{"formula": "YInSe2", "sg": "R3m", "case": "(11-20) surface plane, film 6.1 angstroms in thickness", "xc": "r²SCAN", "theoretical electronic band gap [eV]": 1.67}
{"formula": "MoSn2O6", "sg": "P42/mnm", "case": "(001) surface, 9.7 Å film", "xc": "r²SCAN", "net magnetic moment μ [μ_B/atom]": 0.00}
{"formula": "In2Ga5As6Sb", "sg": "Imm2", "case": "neutral As vacancy defect (v_As) (site 6 of 6), vs. pure elements, 28 atoms/cell", "xc": "r²SCAN+rVV10", "remark": "doubtful: it includes the strain energy of another functional's geometry", "energy of formation [eV]": 3.10}
{"formula": "ScPd4Ga2Al", "sg": "R-3m", "case": "(10-10) surface plane, film 6.3 angstroms in thickness", "xc": "HSE12", "electronic DOS in a window of about ±0.2 eV centered on the Fermi energy [states/eV per atom]": 0.336}
{"formula": "Tl5Br4I", "sg": "C2/m", "case": "(100) surface plane, film 13.5 angstroms in thickness", "xc": "r²SCAN-L", "ionization potential [eV]": 5.46}
{"formula": "Nb3Te4", "sg": "P63/m", "case": "Pb-on-Nb substitution (Pb_Nb), 1/12 substitution", "xc": "PET-OMat-S (machine-learned potential)", "ΔE_sub [eV]": 2.25}
{"formula": "MnNiV2O7", "sg": "C2", "xc": "HSE06", "remark": "not the ground state; doubtful: it relaxed to a cell whose proportions differ from the given one's by over 8%", "largest atomic spin magnetic moment [μ_B]": 4.353, "mixing enthalpy with respect to C2/m Ni2V2O7 and C2/m Mn2V2O7 [meV/atom]": -5.312}
{"formula": "ZnHf2O5", "sg": "Cmcm", "xc": "r²SCAN", "cell volume per atom [Å^3/atom]": 13.2}
{"formula": "Hf2Co3Si4", "sg": "P21/c", "case": "(001) surface plane, film 7.2 angstroms in thickness", "xc": "PBEsol", "electron work function [eV]": 4.53}
{"formula": "ScMnRh2", "sg": "Fm-3m", "case": "(110) surface plane, film 8.7 angstroms in thickness", "xc": "r²SCAN", "electronic DOS in a window of about ±0.2 eV centered on the Fermi energy [states/eV per atom]": 0.513, "electron spin polarization in an energy window around E_F [%]": -16.03, "largest atomic spin magnetic moment [μ_B]": 4.270}
{"formula": "Sn3PS4F3", "sg": "R3", "case": "neutral antisite Sn on the S sublattice (Sn_S) (site 2 of 2), vs. pure elements, 33 atoms/cell", "xc": "r²SCAN", "remark": "doubtful: it includes the strain energy of another functional's geometry", "energy of formation [eV]": 2.12}
{"formula": "SrCaZrPbO6", "sg": "R3", "xc": "vdW-DF2", "Hill shear modulus [GPa]": 52.97, "aggregate Young's modulus Y (VRH) [GPa]": 136.2, "elastic modulus C11 [GPa]": 202.2, "elastic modulus C12 [GPa]": 90.74, "elastic modulus C13 [GPa]": 64.48, "elastic modulus C33 [GPa]": 137.7}
{"formula": "Sb3Se4", "sg": "C2/m", "case": "two-dimensional structure, thickness 1 layer", "xc": "BEEF-vdW", "electron work function [eV]": 4.87}
{"formula": "2H-CuAlO2", "sg": "P63/mmc", "case": "Bi substituting for Al, 1 in 8", "xc": "PBEsol+D3(BJ)", "theoretical largest energy gap near the Fermi level [eV]": 1.146, "theoretical highest occupied to lowest unoccupied eigenvalue gap [eV]": 1.146}
{"formula": "Au3InSnBi", "sg": "R3", "case": "neutral Au vacancy defect (v_Au), vs. pure elements, 24 atoms/cell", "xc": "PBEsol", "energy of formation [eV]": 0.45}
{"formula": "CoAg3Cu2", "sg": "P3m1", "case": "(11-20) surface plane, film 6.8 angstroms in thickness", "xc": "r²SCAN", "net magnetic moment μ [μ_B/atom]": 0.32}
{"formula": "Ba2Mg6Ga3", "sg": "P31m", "case": "Si substituting for Ga, 1 in 9", "xc": "PBEsol", "electronic DOS in a window of about ±0.4 eV centered on the Fermi energy [states/eV per atom]": 0.644}
{"formula": "ScCu5Ga7", "sg": "C2", "case": "neutral C interstitial (C_i), vs. pure elements, 26 atoms/cell", "xc": "r²SCAN+D3(BJ)-ATM", "remark": "doubtful: it includes the strain energy of another functional's geometry", "energy of formation [eV]": 2.85}
{"formula": "CuIrGeS4", "sg": "Imma", "case": "Al-on-Ge substitution (Al_Ge), 1/4 substitution", "xc": "HSE06", "theoretical largest energy gap near the Fermi level [eV]": 1.393, "theoretical highest occupied to lowest unoccupied eigenvalue gap [eV]": 0.000}
{"formula": "HfPd2Cu", "sg": "P4/mmm", "xc": "r²SCAN", "formation energy per atom [eV per atom]": -0.58}
{"formula": "BeAg2I4", "sg": "I-42m", "xc": "LDA", "remark": "doubtful: it includes the strain energy of another functional's geometry", "formation energy per atom [eV per atom]": -0.58}
{"formula": "FePt5Zn4", "sg": "P4/mmm", "case": "(110) surface, 7.9 Å film", "xc": "HSE12", "net magnetic moment μ [μ_B/atom]": 0.37}
{"formula": "Ga2Al2PSb3", "sg": "Cm", "xc": "PBEsol", "theoretical electronic band gap [eV]": 0.39}
{"formula": "manganese aluminum (MnAl)", "sg": "Pm-3m", "case": "Zn-on-Al substitution (Zn_Al), 1/16 substitution", "xc": "r²SCAN", "electronic DOS in a window of about ±0.4 eV centered on the Fermi energy [states/eV per atom]": 0.505, "electron spin polarization in an energy window around E_F [%]": -36.76, "largest atomic spin magnetic moment [μ_B]": 3.424}
{"formula": "SrCaAuAg", "case": "(110) film, about 8 Å thick, with Cu for the outermost Ag", "xc": "HSE06", "electronic DOS in a window of about ±0.2 eV centered on the Fermi energy [states/eV per atom]": 0.554}
{"formula": "LaAgCu2F8", "sg": "C2", "case": "Au substituting for Cu (site 2 of 2), 1 in 4", "xc": "HSE06", "theoretical largest energy gap near the Fermi level [eV]": 3.071, "theoretical highest occupied to lowest unoccupied eigenvalue gap [eV]": 0.000}
{"formula": "α-elemental tin", "case": "substitutional Ru (Ru_Sn), 1/32 substitution", "xc": "HISS", "electronic DOS in a window of about ±0.4 eV centered on the Fermi energy [states/eV per atom]": 0.068}
{"formula": "AgZn2AlO4", "sg": "I-42m", "case": "F-on-O substitution (F_O), 1/20 substitution", "xc": "r²SCAN+D3(BJ)-ATM", "ΔE_sub [eV]": -0.06}
{"formula": "Cr2S3Se", "sg": "P3m1", "xc": "SCAN+rVV10", "theoretical largest energy gap near the Fermi level [eV]": 0.240, "theoretical highest occupied to lowest unoccupied eigenvalue gap [eV]": 0.240}
{"formula": "PdSnTe4", "sg": "P2/m", "xc": "r²SCAN", "electronic DOS in a window of about ±0.4 eV centered on the Fermi energy [states/eV per atom]": 0.430}
{"formula": "chalcopyrite AgInS2", "sg": "I-42d", "case": "Si substituting for In, 1 in 8", "xc": "r²SCAN", "ΔE_sub [eV]": 1.31}
{"formula": "YbAuSb", "sg": "P63mc", "case": "(10-10) surface plane, film 8.1 angstroms in thickness", "xc": "r²SCAN", "electron work function [eV]": 4.09}